{"formula": "a-Ti0.88Al0.12O1.94", "xc": "r2SCAN", "remark": "a learned potential made the glass", "DC dielectric constant": 27.7}
{"formula": "a-Ge0.43As0.22Sb0.05Se0.3", "xc": "r2SCAN", "remark": "a learned potential made the glass", "DC dielectric constant": 18.0}
{"formula": "a-Ta0.5Bi0.37Ti0.13O2.065", "xc": "r2SCAN with HSE06's shift", "remark": "a learned potential made the glass", "calculated Eg (Tauc) [eV]": 4.11, "index of refraction at 633 nm": 2.247}
{"formula": "a-Si0.26Te0.5S0.24", "xc": "r2SCAN with HSE06's shift", "remark": "a learned potential made the glass; this method failed a lab check: Tauc gap, between like materials", "calculated Eg (Tauc) [eV]": 1.25}
{"formula": "a-Si0.5Ti0.19Y0.17La0.14O1.845", "xc": "r2SCAN with HSE06's shift", "remark": "a learned potential made the glass", "calculated Eg (Tauc) [eV]": 4.43, "index of refraction at 633 nm": 1.828}
{"formula": "a-Sn0.12Ge0.5Te0.38", "xc": "r2SCAN with HSE06's shift", "remark": "a learned potential made the glass", "index of refraction at 1550 nm": 5.045}
{"formula": "a-Ge–Te–S (30 at.% Ge, 20 at.% Te and 50 at.% S)", "xc": "r2SCAN with HSE06's shift", "remark": "a learned potential made the glass", "index of refraction at 1550 nm": 2.483}
{"formula": "a-Zn0.6Sn0.31In0.09O1.35", "xc": "r2SCAN with HSE06's shift", "remark": "a learned potential made the glass", "index of refraction at 633 nm": 2.089}
{"formula": "a-Ge0.37S0.63", "xc": "r2SCAN with HSE06's shift", "remark": "a learned potential made the glass; this method failed a lab check: Tauc gap, between like materials", "calculated Eg (Tauc) [eV]": 2.31}
{"formula": "a-Ge–Te–S (10 at.% Ge, 40 at.% Te and 50 at.% S)", "xc": "r2SCAN+rVV10", "remark": "a learned potential made the glass", "mass density [g/cm³]": 4.086, "modulus of elasticity [GPa]": 16.6, "mean coordination": 2.32, "average bond length [angstrom]": 2.434, "E_form [eV per atom]": 0.00768}
{"formula": "amorphous hafnium oxynitride (N/(N+O) = 0.3)", "xc": "r2SCAN", "remark": "a learned potential made the glass", "DC dielectric constant": 21.4}
{"formula": "a-Ti0.68Nb0.32O2.16", "xc": "r2SCAN with HSE06's shift", "remark": "a learned potential made the glass", "calculated Eg (Tauc) [eV]": 4.07, "index of refraction at 633 nm": 2.346}